tetragonal La4PoO4Se [P4/mmm]; DFT-HSE06; theoretical band gap: 2.23 eV
tetragonal Al2Pt2Sr [P4/nmm]; DFT-r2SCAN; share of sunlight that a flat surface absorbs: 31 %; plasmonic quality −ε1/ε2 at 633 nm: 0.84; reflectance at 633 nm: 69 %; transmittance of daylight through a film 10 nm thick: 34 %; contrast of the reflectance between polarisations at 633 nm: 8 points